DFT results

crystal; space group; case; functional; remark; result
PtAl₂ (platinum dialuminide); Fm3̄m; V_Pt–S complex, S next to 8 Al, including the vacancy's formation, S taken from S2 gas, removed Pt referred to the pure element; RPBE on rescaled r2SCAN geometries; not checked against measurements; "solution energy without ZPE correction 0.90 eV; zero-point-corrected dissolution energy (zero-point term from r²SCAN) 0.90 eV"
W atom dissolved interstitially in amorphous LaAlO₃; -; charge +5, Fermi level at mid-gap, mean over cells' lowest sites; DD-PBE0 on r2SCAN geometries; "not checked against measurements; a learned potential made the glass"; E_sol vs. isolated W atom -6.88 eV
WSi2; I4/mmm; H trapped at a vacancy of Si, H next to 1 W and 4 Si, including the vacancy's formation, H taken from H2 gas, removed Si referred to the pure element; RPBE on rescaled r2SCAN geometries; "not checked against measurements; vacancy energies converge slowly with the cell's size in this crystal"; "solution energy without ZPE correction 1.67 eV; zero-point-corrected dissolution energy (zero-point term from r²SCAN) 1.69 eV"
Ta₄N₅; I4/m; Biᵢ; PBEsol on r2SCAN geometries; "not checked against measurements; it pushes an atom of Ta off its site"; dissolution energy of Bi, referenced to bulk Bi 7.62 eV
RhAl (rhodium aluminide); Pm3̄m; Mg_Rh; PBEsol on r2SCAN geometries; not checked against measurements; Mg impurity formation energy, referenced to bulk Mg and bulk Rh 2.82 eV
Ta₅N₆; P6₃/mcm; Zn_N; RPBE on r2SCAN geometries; not checked against measurements; solution energy of Zn relative to bulk Zn and N₂ 3.47 eV
NbAl3; I4/mmm; Ni on Nb's site, rich limits set by the pure elements or spontaneous vacancies, ignoring other compounds; RPBE on r2SCAN geometries; not checked against measurements; "Ni impurity formation energy in the Nb-rich limit, referenced to bulk Ni 1.26 eV; Ni impurity formation energy in the Al-rich limit, referenced to bulk Ni -0.42 eV"
Ge atom dissolved interstitially in amorphous Zr₂Al₂O₇; -; charge +3, Fermi level at mid-gap, mean over cells' lowest sites; PBEsol on r2SCAN geometries; "not checked against measurements; a learned potential made the glass"; "dissolution energy relative to bulk Ge 1.76 eV; E_sol vs. isolated Ge atom -2.39 eV"
extra Ni atom in densified amorphous SiO₂; -; charge +3, Fermi level at mid-gap, mean over cells' lowest sites; PBEsol on r2SCAN geometries; "not checked against measurements; the glass is a bond-switching model; charge or spin leaves the guest in some cells; an electronic state is unsure"; "dissolution energy relative to bulk Ni 8.62 eV; E_sol vs. isolated Ni atom 3.16 eV"
AuAl₂ (purple plague); Fm3̄m; Bi_Au, rich limits set by the pure elements or spontaneous vacancies, ignoring other compounds; optB86b-vdW on r2SCAN geometries; not checked against measurements; "Bi impurity formation energy in the Au-rich limit, referenced to bulk Bi 2.81 eV; Bi impurity formation energy in the Al-rich limit, referenced to bulk Bi 1.49 eV"
NbC (niobium monocarbide); Fm3̄m; Rhᵢ; optB86b-vdW on r2SCAN geometries; not checked against measurements; dissolution energy of Rh, referenced to bulk Rh 6.94 eV
Ti2CN; I41/amd; B trapped at a vacancy of Ti, B next to 1 N and 2 C, including the vacancy's formation, B taken from B2H6 with release of H2, removed Ti referred to the pure element; RPBE on rescaled r2SCAN geometries; not checked against measurements; "solution energy without ZPE correction 4.69 eV; zero-point-corrected dissolution energy (zero-point term from r²SCAN) 4.39 eV"